Calculated properties

At the PBEsol on r²SCAN+rVV10 geometries level, an orthorhombic (Pca2_1) ZrO2(001) ferroelectric capacitor with W(110) electrodes at zero bias (8 cation planes thick, bcc W strained to fit the film, abrupt single-domain model, polarization counted from cubic fluorite, with 1 O removed for each outermost cation at its top interface, polarized toward the top interface) (remark: not checked against measurements; includes any change in the interface's reconstruction) shows an energy change from the stoichiometric interface (relative to O2 at 0 K, uncorrected) of 4.50 eV per O removed. According to LDA on r²SCAN+rVV10 geometries, an orthorhombic (Pca2_1) HfO2(001) ferroelectric capacitor with W(110) electrodes at zero bias (8 cation planes thick, bcc W strained to fit the film, abrupt single-domain model, polarization counted from cubic fluorite, with 1 O removed for each outermost cation at its top interface, polarized away from the top interface) (remark: not checked against measurements; includes any change in the interface's reconstruction) has an energy change from the stoichiometric interface (relative to O2 at 0 K, uncorrected) of 4.71 eV per O removed. According to LDA on r²SCAN+rVV10 geometries, an orthorhombic (Pca2_1) ZrO2(111) ferroelectric capacitor with Ru(0001) electrodes at zero bias (6 cation planes thick, hcp Ru strained to fit the film, abrupt single-domain model, polarization counted from cubic fluorite, with 1/2 O removed for each outermost cation at its top interface, polarized toward the top interface) (remark: not checked against measurements; includes any change in the interface's reconstruction) has an energy change from the stoichiometric interface (relative to O2 at 0 K, uncorrected) of 3.91 eV per O removed. According to PBEsol on r²SCAN+rVV10 geometries, a metal-ferroelectric-metal stack of (111)-oriented Pca2_1 Hf0.5Zr0.5O2 and Pt(111) electrodes at zero bias (6 cation planes thick, ordered alloy, fcc Pt strained to fit the film, abrupt single-domain model, polarization counted from cubic fluorite, with 1 O removed for each outermost cation at its top interface, polarized away from the top interface) (remark: not checked against measurements; an electrode reconstructed in the reference capacitor; includes any change in the interface's reconstruction) has an energy change from the stoichiometric interface (relative to O2 at 0 K, uncorrected) of 2.83 eV per O removed.